DFT results

α-In2Se3-type In2Se2Te monolayer ordered Se-In-Te-In-Se upward, relaxed from a polar starting structure with the fourfold-coordinated metal at the bottom and the sixfold-coordinated one on top | r2SCAN+rVV10 (remark: not checked against measurements; another form is lower than the polar one) | In-Se distance for In with 4 neighbors 2.66 Å | In-Te distance for In with 4 neighbors 2.71 Å | In-Se distance for In with 6 neighbors 2.70 Å | In-Te distance for In with 6 neighbors 3.02 Å